{"formula": "an isolated pair of neutral Na and K atoms", "case": "lowest electronic state found, head-on collision, by centre-of-mass energy", "xc": "scalar-relativistic LDA", "remark": "not checked against measurements", "turning-point distance for a collision energy of 1000 eV [Å]": 0.3998, "turning-point distance for a collision energy of 3000 eV [Å]": 0.2424}
{"formula": "single gas-phase pair of neutral Cu and Ag atoms", "case": "lowest electronic state found, head-on collision, by centre-of-mass energy", "xc": "scalar-relativistic ωB97M-V", "remark": "not checked against measurements", "turning-point distance for a collision energy of 1 eV [Å]": 1.848, "turning-point distance for a collision energy of 3 eV [Å]": 1.746, "turning-point distance for a collision energy of 10 eV [Å]": 1.564, "turning-point distance for a collision energy of 30 eV [Å]": 1.347, "turning-point distance for a collision energy of 100 eV [Å]": 1.084, "turning-point distance for a collision energy of 300 eV [Å]": 0.842}
{"formula": "single gas-phase pair of neutral Rb and Lu atoms", "case": "lowest electronic state found, head-on collision, by centre-of-mass energy", "xc": "scalar-relativistic CCSD(T)", "remark": "not checked against measurements", "turning-point distance for a collision energy of 1 eV [Å]": 2.666, "turning-point distance for a collision energy of 3 eV [Å]": 2.274, "turning-point distance for a collision energy of 10 eV [Å]": 1.867, "turning-point distance for a collision energy of 30 eV [Å]": 1.526, "turning-point distance for a collision energy of 100 eV [Å]": 1.193, "turning-point distance for a collision energy of 300 eV [Å]": 0.929}
{"formula": "single gas-phase pair of neutral Si and Ca atoms", "case": "lowest electronic state found, head-on collision, by centre-of-mass energy", "xc": "scalar-relativistic MP2", "remark": "not checked against measurements", "turning-point distance for a collision energy of 1 eV [Å]": 2.112, "turning-point distance for a collision energy of 3 eV [Å]": 1.888, "turning-point distance for a collision energy of 10 eV [Å]": 1.517, "turning-point distance for a collision energy of 30 eV [Å]": 1.231, "turning-point distance for a collision energy of 100 eV [Å]": 0.951, "turning-point distance for a collision energy of 300 eV [Å]": 0.665}
{"formula": "single gas-phase pair of neutral Fe and Hf atoms", "case": "lowest electronic state found, head-on collision, by centre-of-mass energy", "xc": "scalar-relativistic PBE0", "remark": "not checked against measurements; lacks spin-orbit coupling, which matters here", "turning-point distance for a collision energy of 1 eV [Å]": 1.628, "turning-point distance for a collision energy of 3 eV [Å]": 1.543, "turning-point distance for a collision energy of 10 eV [Å]": 1.406, "turning-point distance for a collision energy of 30 eV [Å]": 1.242, "turning-point distance for a collision energy of 100 eV [Å]": 1.031}
{"formula": "single gas-phase pair of neutral Ar and Ti atoms", "case": "lowest electronic state found, head-on collision, by centre-of-mass energy", "xc": "scalar-relativistic MP2", "remark": "not checked against measurements", "turning-point distance for a collision energy of 1 eV [Å]": 2.281, "turning-point distance for a collision energy of 3 eV [Å]": 1.915, "turning-point distance for a collision energy of 10 eV [Å]": 1.581, "turning-point distance for a collision energy of 30 eV [Å]": 1.276, "turning-point distance for a collision energy of 100 eV [Å]": 0.948, "turning-point distance for a collision energy of 300 eV [Å]": 0.715}
{"formula": "single gas-phase pair of neutral Fe and Lu atoms", "case": "lowest electronic state found, head-on collision, by centre-of-mass energy", "xc": "scalar-relativistic r²SCAN", "remark": "not checked against measurements", "turning-point distance for a collision energy of 1 eV [Å]": 1.673, "turning-point distance for a collision energy of 3 eV [Å]": 1.588, "turning-point distance for a collision energy of 10 eV [Å]": 1.424, "turning-point distance for a collision energy of 30 eV [Å]": 1.246, "turning-point distance for a collision energy of 100 eV [Å]": 1.028, "turning-point distance for a collision energy of 300 eV [Å]": 0.830}
{"formula": "an isolated pair of neutral Mn and Au atoms", "case": "lowest electronic state found, head-on collision, by centre-of-mass energy", "xc": "scalar-relativistic Hartree-Fock", "remark": "not checked against measurements", "turning-point distance for a collision energy of 1000 eV [Å]": 0.650, "turning-point distance for a collision energy of 3000 eV [Å]": 0.4702}
{"formula": "an isolated pair of neutral Ni and Ru atoms", "case": "lowest electronic state found, head-on collision, by centre-of-mass energy", "xc": "scalar-relativistic LDA", "remark": "not checked against measurements", "turning-point distance for a collision energy of 1000 eV [Å]": 0.602, "turning-point distance for a collision energy of 3000 eV [Å]": 0.4288}
{"formula": "single gas-phase pair of neutral Ba and W atoms", "case": "lowest electronic state found, head-on collision, by centre-of-mass energy", "xc": "scalar-relativistic PBE0", "remark": "not checked against measurements", "turning-point distance for a collision energy of 300 eV [Å]": 1.012, "turning-point distance for a collision energy of 1000 eV [Å]": 0.758, "turning-point distance for a collision energy of 3000 eV [Å]": 0.559}
{"formula": "single gas-phase pair of neutral Kr and Rb atoms", "case": "lowest electronic state found, head-on collision, by centre-of-mass energy", "xc": "scalar-relativistic r²SCAN", "remark": "not checked against measurements", "turning-point distance for a collision energy of 1 eV [Å]": 2.637, "turning-point distance for a collision energy of 3 eV [Å]": 2.305, "turning-point distance for a collision energy of 10 eV [Å]": 1.927, "turning-point distance for a collision energy of 30 eV [Å]": 1.570, "turning-point distance for a collision energy of 100 eV [Å]": 1.183, "turning-point distance for a collision energy of 300 eV [Å]": 0.884}
{"formula": "single gas-phase pair of neutral Al and Tl atoms", "case": "lowest electronic state found, head-on collision, by centre-of-mass energy", "xc": "scalar-relativistic r²SCAN", "remark": "not checked against measurements", "turning-point distance for a collision energy of 300 eV [Å]": 0.821, "turning-point distance for a collision energy of 1000 eV [Å]": 0.575, "turning-point distance for a collision energy of 3000 eV [Å]": 0.3997}
{"formula": "single gas-phase pair of neutral H and B atoms", "case": "lowest electronic state found, head-on collision, by centre-of-mass energy", "xc": "scalar-relativistic r²SCAN", "remark": "not checked against measurements", "turning-point distance for a collision energy of 1000 eV [Å]": 0.0550}
{"formula": "single gas-phase pair of neutral Si and Co atoms", "case": "lowest electronic state found, head-on collision, by centre-of-mass energy", "xc": "scalar-relativistic Hartree-Fock", "remark": "not checked against measurements", "turning-point distance for a collision energy of 1 eV [Å]": 1.896, "turning-point distance for a collision energy of 3 eV [Å]": 1.736, "turning-point distance for a collision energy of 10 eV [Å]": 1.452, "turning-point distance for a collision energy of 30 eV [Å]": 1.159, "turning-point distance for a collision energy of 100 eV [Å]": 0.888, "turning-point distance for a collision energy of 300 eV [Å]": 0.675}
{"formula": "an isolated pair of neutral P and Br atoms", "case": "lowest electronic state found, head-on collision, by centre-of-mass energy", "xc": "scalar-relativistic LDA", "remark": "not checked against measurements", "turning-point distance for a collision energy of 1000 eV [Å]": 0.510, "turning-point distance for a collision energy of 3000 eV [Å]": 0.3352}
{"formula": "isolated Hf⁰–Hf⁰ atom pair", "case": "lowest electronic state found, head-on collision, by centre-of-mass energy", "xc": "scalar-relativistic r²SCAN", "remark": "not checked against measurements; lacks spin-orbit coupling, which matters here", "turning-point distance for a collision energy of 1 eV [Å]": 1.892, "turning-point distance for a collision energy of 3 eV [Å]": 1.807, "turning-point distance for a collision energy of 10 eV [Å]": 1.638, "turning-point distance for a collision energy of 30 eV [Å]": 1.438, "turning-point distance for a collision energy of 100 eV [Å]": 1.189}
{"formula": "an isolated pair of neutral Cs and Tl atoms", "case": "lowest electronic state found, head-on collision, by centre-of-mass energy", "xc": "scalar-relativistic PBE0", "remark": "not checked against measurements; lacks spin-orbit coupling, which matters here", "turning-point distance for a collision energy of 1 eV [Å]": 2.573, "turning-point distance for a collision energy of 3 eV [Å]": 2.324, "turning-point distance for a collision energy of 10 eV [Å]": 1.986, "turning-point distance for a collision energy of 30 eV [Å]": 1.661, "turning-point distance for a collision energy of 100 eV [Å]": 1.325}
{"formula": "single gas-phase pair of neutral Mg and Cs atoms", "case": "lowest electronic state found, head-on collision, by centre-of-mass energy", "xc": "scalar-relativistic LDA", "remark": "not checked against measurements", "turning-point distance for a collision energy of 1000 eV [Å]": 0.539, "turning-point distance for a collision energy of 3000 eV [Å]": 0.3608}
{"formula": "an isolated pair of neutral Be and Fe atoms", "case": "lowest electronic state found, head-on collision, by centre-of-mass energy", "xc": "scalar-relativistic ωB97M-V", "remark": "not checked against measurements", "turning-point distance for a collision energy of 1 eV [Å]": 1.668, "turning-point distance for a collision energy of 3 eV [Å]": 1.387, "turning-point distance for a collision energy of 10 eV [Å]": 1.119, "turning-point distance for a collision energy of 30 eV [Å]": 0.879, "turning-point distance for a collision energy of 100 eV [Å]": 0.656, "turning-point distance for a collision energy of 300 eV [Å]": 0.4618}
{"formula": "an isolated pair of neutral Sc and Cs atoms", "case": "lowest electronic state found, head-on collision, by centre-of-mass energy", "xc": "scalar-relativistic MP2", "remark": "not checked against measurements", "turning-point distance for a collision energy of 1000 eV [Å]": 0.614, "turning-point distance for a collision energy of 3000 eV [Å]": 0.427}
{"formula": "single gas-phase pair of neutral He and Sr atoms", "case": "lowest electronic state found, head-on collision, by centre-of-mass energy", "xc": "scalar-relativistic PBE0", "remark": "not checked against measurements", "turning-point distance for a collision energy of 1000 eV [Å]": 0.249, "turning-point distance for a collision energy of 3000 eV [Å]": 0.1413}
{"formula": "an isolated pair of neutral P and K atoms", "case": "lowest electronic state found, head-on collision, by centre-of-mass energy", "xc": "scalar-relativistic LDA", "remark": "not checked against measurements", "turning-point distance for a collision energy of 1000 eV [Å]": 0.436, "turning-point distance for a collision energy of 3000 eV [Å]": 0.2755}
{"formula": "an isolated pair of neutral V and Bi atoms", "case": "lowest electronic state found, head-on collision, by centre-of-mass energy", "xc": "scalar-relativistic MP2", "remark": "not checked against measurements", "turning-point distance for a collision energy of 1000 eV [Å]": 0.657, "turning-point distance for a collision energy of 3000 eV [Å]": 0.4709}
{"formula": "single gas-phase pair of neutral Fe and Ru atoms", "case": "lowest electronic state found, head-on collision, by centre-of-mass energy", "xc": "scalar-relativistic Hartree-Fock", "remark": "not checked against measurements", "turning-point distance for a collision energy of 3 eV [Å]": 1.943, "turning-point distance for a collision energy of 10 eV [Å]": 1.608, "turning-point distance for a collision energy of 30 eV [Å]": 1.287, "turning-point distance for a collision energy of 100 eV [Å]": 1.017, "turning-point distance for a collision energy of 300 eV [Å]": 0.802, "turning-point distance for a collision energy of 1000 eV [Å]": 0.600}